Simulation summary

Compound  Space group  Method  Result
EuRu2P2  I4/mmm  DFT (r2SCAN)  Eu magnetic moment 6.80 μ_B
Co$_{7}$Ti$_{2}$  Fmmm, #69  DFT (r2SCAN)  Ti magnetic moment -0.63 μ_B
Hf$_{2}$PaSe$_{6}$  C2/m, #12  r2SCAN+rVV10  Pa magnetic moment 0.68 μ_B
K3Na3VI8  R-3m  r2SCAN+U+rVV10  V magnetic moment 2.74 μ_B
KBa4Np3O12  R-3  r2SCAN+U  Np magnetic moment 1.71 μ_B
La$_{4}$SiSb$_{2}$  I-42d, #122  r2SCAN+rVV10  La magnetic moment 0.10 μ_B
Sn$_{4}$Ti$_{3}$Y$_{2}$  Pnma, #62  DFT (r2SCAN)  Y magnetic moment 0.05 μ_B
CuCaSrF$_{6}$  P-31c, #163  DFT (r2SCAN)  Cu magnetic moment 0.79 μ_B
FeNi$_{2}$Te$_{3}$  P2$_{1}$/m, #11  r2SCAN+rVV10  Fe magnetic moment 3.06 μ_B
Sr$_{15}$Ba  P4/mmm, #123  DFT (r2SCAN)  Ba magnetic moment 0.04 μ_B
Ag$_{2}$Pd$_{9}$Mn  P4/mmm, #123  DFT (r2SCAN)  Mn magnetic moment 4.18 μ_B
EuRaCl$_{4}$  P4/mmm, #123  r2SCAN+rVV10  Eu magnetic moment 6.91 μ_B
Al$_{2}$GdCeO$_{6}$  Imm2, #44  r2SCAN+U  Ce magnetic moment -0.93 μ_B; Gd magnetic moment 6.88 μ_B
Sc$_{2}$Y$_{2}$CBr$_{4}$Cl  C2/m, #12  r2SCAN+rVV10  Sc magnetic moment 0.08 μ_B
Zn$_{20}$Ir$_{2}$Ce  Fd-3m, #227  DFT (r2SCAN)  Ce magnetic moment 0.78 μ_B
Al$_{3}$Pd$_{2}$FeTi$_{3}$  P-62m, #189  DFT (r2SCAN)  Ti magnetic moment 0.49 μ_B; Fe magnetic moment -1.04 μ_B; Pd magnetic moment 0.11 μ_B